DFT results

Q: What does harmonic transition-state theory on optB88-vdW//rev-vdW-DF2 give for the reaction CH3CH2OH* + Cl* → CH3CH2O* + HCl* on Mo(110) (remark: the same calculation in rev-vdW-DF2 missed its lab check on barriers)?
A: The log10 k_fwd (s⁻¹ per site, unit coverages) at 200 °C is 1.2, the log10 k_fwd (s⁻¹ per site, unit coverages) at 300 °C is 3.3, the log10 k_fwd (s⁻¹ per site, unit coverages) at 400 °C is 4.8 and the base-10 logarithm of the per-site reverse rate constant in s⁻¹ at 300 °C and unit coverages is 8.5.

Q: What does harmonic transition-state theory on RPBE//rev-vdW-DF2 give for Mo(OH)Cl2* decomposition to Mo(OH)Cl* + Cl* over Mo/N-terminated β-Mo2N(001)?
A: The log10 kf(200 °C) in s⁻¹ is 12.3, the log10 kf(300 °C) in s⁻¹ is 12.4, the log10 kf(400 °C) in s⁻¹ is 12.4 and the base-10 logarithm of the per-site reverse rate constant in s⁻¹ at 300 °C and unit coverages is 10.5.

Q: What does harmonic transition-state theory on RPBE//rev-vdW-DF2 give for the reaction Rh(cod)(Cp)* → Rh(cyclo[CH2CH2CHCHCH2CHCHCH])(Cp)* + H* on Rh(111) precovered with 5.1 H per nm² (1.57 nm² cell, cod: 1,5-cyclooctadiene) (remark: may be too fast, as any rise to the separated fragments isn't counted; the reactant is unbound in this method, so this means little)?
A: The log10 kf(200 °C) in s⁻¹ is 5.0, the log10 kf(300 °C) in s⁻¹ is 6.5 and the log10 kf(400 °C) in s⁻¹ is 7.6.

Task: estimate the harmonic transition-state theory on optB88-vdW//rev-vdW-DF2 result for the reaction CH2CNCH2* → CH2CN* + CH2* on Cu(111) (remark: the same calculation in rev-vdW-DF2 missed its lab check on barriers).
Answer: log10 kf(200 °C) in s⁻¹ 0.5, log10 kf(300 °C) in s⁻¹ 2.9, log10 kf(400 °C) in s⁻¹ 4.6 and base-10 logarithm of the per-site reverse rate constant in s⁻¹ at 300 °C and unit coverages 6.2

Q: What does harmonic transition-state theory on rev-vdW-DF2 give for the dissociation of adsorbed SiHF2 into adsorbed SiF2 and H on Ir(111) (remark: this method missed its lab check on barriers; the saddle is mainly another motion than the bond's breaking)?
A: The log10 kf(200 °C) in s⁻¹ is 11.7, the log10 kf(300 °C) in s⁻¹ is 11.8, the log10 kf(400 °C) in s⁻¹ is 11.9 and the base-10 logarithm of the per-site reverse rate constant in s⁻¹ at 300 °C and unit coverages is 2.9.

Task: estimate the harmonic transition-state theory on rev-vdW-DF2 result for the reaction Cu(hfac)2* → Cu(hfac)* + hfac* on Al-terminated θ-CuAl2(001) precovered with 3.8 CH3 per nm² (1.83 nm² cell, hfac: hexafluoroacetylacetonate) (remark: this method missed its lab check on clean surfaces' barriers; the surface itself rearranges; it may split as it lands; the saddle has no imaginary mode on a rigid slab; the search may have missed a lower arrangement of the layer; may be too fast, as any rise to the separated fragments isn't counted).
Answer: log10 kf(200 °C) in s⁻¹ 11.0, log10 kf(300 °C) in s⁻¹ 11.2 and log10 kf(400 °C) in s⁻¹ 11.4

Q: What does harmonic transition-state theory on r²SCAN+rVV10//rev-vdW-DF2 give for the reaction Ru(CH2CHCHCH2)(PhEt)* → Ru(CH2CHCHCH2)* + PhEt* on Ru(0001) precovered with 1.3 PhEt per nm² (1.59 nm² cell, PhEt: ethylbenzene) (remark: the same calculation in rev-vdW-DF2 missed its lab check on clean surfaces' barriers; an earlier saddle may be higher; may be too fast, as any rise to the separated fragments isn't counted)?
A: The log10 kf(200 °C) in s⁻¹ is 11.8, the log10 kf(300 °C) in s⁻¹ is 12.1, the log10 kf(400 °C) in s⁻¹ is 12.2 and the base-10 logarithm of the reaction probability per incident gas molecule at 300 °C, if not blocked by the layer is 0.0.

Task: estimate the harmonic transition-state theory on rev-vdW-DF2 result for the elementary step CH3NH2* → CH3NH* + H* over the silicon-terminated (021) facet of C49-phase TiSi2 (axis convention a < c < b) (remark: this method missed its lab check on barriers).
Answer: log10 kf(200 °C) in s⁻¹ 7.6, log10 kf(300 °C) in s⁻¹ 8.4, log10 kf(400 °C) in s⁻¹ 8.9, base-10 logarithm of the per-site reverse rate constant in s⁻¹ at 300 °C and unit coverages 0.0 and log10 of the reactive sticking coefficient at 300 °C -0.2

Task: estimate the harmonic transition-state theory on RPBE//rev-vdW-DF2 result for CH3NH2(a) → CH3(a) + NH2(a), CoSi(100), Co/Si termination (remark: only an estimate, as no saddle converged).
Answer: log10 kf(200 °C) in s⁻¹ -6.2, log10 kf(300 °C) in s⁻¹ -2.9, log10 kf(400 °C) in s⁻¹ -0.6, base-10 logarithm of the per-site reverse rate constant in s⁻¹ at 300 °C and unit coverages -5.8 and log10 of the reactive sticking coefficient at 300 °C -13.3

Q: What does harmonic transition-state theory on r²SCAN+rVV10//rev-vdW-DF2 give for Ti(HCl)NCl2(a) → TiNCl2(a) + HCl(a), TiN(100), N/Ti termination (remark: the same calculation in rev-vdW-DF2 missed its lab check on barriers; a bond is so stretched that an adsorbate may be little more than its pieces; freeing the products takes more than this barrier; a reactant or product has no intact minimum)?
A: The log10 kf(200 °C) in s⁻¹ is 11.5, the log10 kf(300 °C) in s⁻¹ is 11.7 and the log10 kf(400 °C) in s⁻¹ is 11.9.

Task: estimate the harmonic transition-state theory on RPBE//rev-vdW-DF2 result for the reaction SiO* → O* + Si* on Mo/Si-terminated tetragonal MoSi2(110).
Answer: log10 kf(200 °C) in s⁻¹ 10.2, log10 kf(300 °C) in s⁻¹ 10.7, log10 kf(400 °C) in s⁻¹ 11.0, base-10 logarithm of the per-site reverse rate constant in s⁻¹ at 300 °C and unit coverages 6.1 and log10 of the reactive sticking coefficient at 300 °C 0.0

Q: What does harmonic transition-state theory on r²SCAN+rVV10//rev-vdW-DF2 give for the H-elimination step cyclo[C(CH2CH3)CH2CH2CH2CH2]* → cyclo[C(CH2CH3)CH2CH2CH2CH]* + H* on an Co(0001) slab (remark: the same calculation in rev-vdW-DF2 missed its lab check on barriers)?
A: The log10 kf(200 °C) in s⁻¹ is 13.0, the log10 kf(300 °C) in s⁻¹ is 13.0, the log10 kf(400 °C) in s⁻¹ is 13.0 and the base-10 logarithm of the per-site reverse rate constant in s⁻¹ at 300 °C and unit coverages is 4.0.